Ce<sub>2</sub>ClNO (space group P3m1), ordered, space group P3m1, 50% unlike pairs / DFT-PBEsol / density of states N(E) averaged over approximately E<sub>F</sub> ± 0.4 eV 2.410 states/eV per atom / spin polarisation in the vicinity of the Fermi level 72.55 % / largest single-site spin moment (m<sub>max</sub>) 0.871 Bohr magnetons / energy difference ΔE with respect to the P3m1 arrangement having 100% dissimilar-atom pairs 1.356 meV atom⁻¹
Al<sub>4</sub>AuCuSc<sub>6</sub> (space group I4/mmm) / DFT (r2SCAN) / density of states N(E) averaged over approximately E<sub>F</sub> ± 0.4 eV 0.625 states/eV per atom / Hill shear modulus 43.17 GPa / E<sub>Hill</sub> 111.3 GPa / single-crystal elastic constant C11 173.8 GPa / single-crystal elastic constant C12 20.16 GPa / single-crystal elastic constant C13 75.86 GPa
PtS<sub>8</sub>Sn<sub>2</sub>Ta (space group P2/m), -1% equibiaxial strain in (001) / DFT (LDA) (remark: doubtful: the average over energy may be far from the value at the Fermi level itself, and can even change the other way) / density of states N(E) averaged over approximately E<sub>F</sub> ± 0.4 eV 0.238 states/eV per atom
AgLi<sub>3</sub>Ni<sub>4</sub>Sc<sub>8</sub> (space group I4/mmm) / vdW-DF3-opt2 / density of states N(E) averaged over approximately E<sub>F</sub> ± 0.4 eV 0.872 states/eV per atom